Q: What does r2SCAN+D3(BJ) give for a free-standing 2D crystal of KOsOCl4 in C2/m (2-layer slab)?
A: The work function φ is 6.97 eV.

Task: estimate the r2SCAN result for the (110) surface plane of RuPt5 in P4/mmm (slab thickness = 7.7 Å).
Answer: work function φ 5.58 eV

Q: What does HSE06 give for the (100) surface plane of RuCo2Ni2 in C2/m (slab thickness = 3.6 Å) (remark: doubtful)?
A: The work function φ is 4.31 eV.

Task: estimate the HISS result for the (001) surface of CaPd2Sb in Pnma (9.1 Å film).
Answer: work function φ 4.13 eV

Task: estimate the PBEsol result for the (100) surface plane of Cu5Ge in C2/m (slab thickness = 3.8 Å) (remark: doubtful).
Answer: work function φ 4.26 eV

Task: estimate the LDA result for the (11-20) surface plane of YIr2O6 in P-31m (slab thickness = 5.2 Å) (remark: not the ground state; doubtful).
Answer: work function φ 5.85 eV

Task: estimate the HSE03 result for a (110) film of MgMnAu2 (about 9 Å thick, with Al for the outermost Mg).
Answer: work function φ 4.48 eV

Task: estimate the LDA result for the (111) surface plane of CrRh3 in Pm-3m (slab thickness = 6.5 Å) (remark: doubtful).
Answer: work function φ 5.40 eV

Q: What does r2SCAN give for the (100) surface plane of SrAgGe3 in I4mm (slab thickness = 9.1 Å)?
A: The work function φ is 3.74 eV.

Task: estimate the HSE06 result for the (110) surface plane of Sr2AgZn in P4/mmm (slab thickness = 5.4 Å).
Answer: work function φ 2.53 eV

Q: What does r2SCAN give for the (100) surface plane of Cr5Co in Cmmm (slab thickness = 4.0 Å) (remark: doubtful: the cells may be in different spin or electronic states, so their differences needn't come from the stated change)?
A: The work function φ is 4.79 eV.

Q: What does r2SCAN+rVV10 give for the (10-10) surface of Y3CoAl3Sn2 in P-62m (6.2 Å film)?
A: The work function φ is 3.77 eV.

Q: What does HSE06 give for the (100) surface plane of Zr2PdAl2 in P4/mbm (slab thickness = 12.9 Å)?
A: The work function φ is 3.40 eV.

Q: What does LDA give for a (10-10) film of Sc3Pt2 (about 12 Å thick, with Ag for the outermost Pt)?
A: The work function φ is 4.03 eV.

As measured, B (phase not stated) has a work function of 4.5 eV (photoelectric).
Task: estimate the PBEsol result for the (10-11) surface plane of alpha-boron (slab thickness = 8.0 Å).
Answer: work function φ 4.81 eV

Q: What does PBEsol give for the (110) surface plane of CrMnAl2 in P4mm (slab thickness = 6.1 Å)?
A: The work function φ is 4.63 eV.

Task: estimate the HSE06 result for the (110) surface plane of V2NiCu in P4/mmm (slab thickness = 5.3 Å).
Answer: work function φ 4.08 eV

Task: estimate the r2SCAN+D3(BJ) result for a sheet of MnRuSe2 in P-4m2 (2 layers) (remark: doubtful).
Answer: work function φ 4.49 eV

Task: estimate the PBEsol result for the (11-20) surface plane of BaSrPd2P2 in P-3m1 (slab thickness = 8.3 Å).
Answer: work function φ 3.40 eV

Task: estimate the PBEsol result for the (010) surface plane of In3Se2S2 in C2/m (slab thickness = 9.6 Å).
Answer: work function φ 4.71 eV

Q: What does r2SCAN give for the (100) surface plane of Pd4Au5 in I4/mmm (slab thickness = 8.5 Å)?
A: The work function φ is 4.96 eV.

Q: What does HSEsol give for the (100) surface plane of BaAg2GaGe in P4/nmm (slab thickness = 6.8 Å)?
A: The work function φ is 3.33 eV.

Task: estimate the HSE06 result for the (11-20) surface of WMo2Ru3 in P-6m2 (8.2 Å film).
Answer: work function φ 4.18 eV

Q: What does PBEsol give for the (101) surface plane of europium oxybromide in P4/nmm (slab thickness = 10.6 Å)?
A: The work function φ is 4.31 eV.

Q: What does rSCAN give for a Si substitutional on As (6-fold site) in a sheet of arsenic(III) selenide (x_Si = 25%) (remark: doubtful)?
A: The work function φ is 4.38 eV.

Task: estimate the r2SCAN+D3(BJ) result for a free-standing 2D crystal of antimony phosphide in R3m (2-layer slab) (remark: doubtful).
Answer: work function φ 3.65 eV

Q: What does TM give for a (001) film of Co2Ag2Cu (about 11 Å thick (on the ordered crystal's own axes))?
A: The work function φ is 4.41 eV.

Q: What does PBEsol give for the (010) surface plane of ScPtGa in Pnma (slab thickness = 4.3 Å)?
A: The work function φ is 4.30 eV.

Task: estimate the HISS result for the (101) surface plane of Rh2CuAl3 in P4/mmm (slab thickness = 11.2 Å).
Answer: work function φ 4.02 eV

Task: estimate the LDA result for the (010) surface plane of Hf2ZrTiN2 in Amm2 (slab thickness = 3.7 Å).
Answer: work function φ 3.98 eV

Q: What does r2SCAN+D3(BJ) give for a free-standing 2D crystal of OsO2Cl2 in I4/mmm (2-layer slab) (remark: doubtful)?
A: The work function φ is 7.05 eV.

Q: What does r2SCAN give for the (110) surface of Fr2Ni3S4 in Fmmm (7.6 Å film)?
A: The work function φ is 3.44 eV.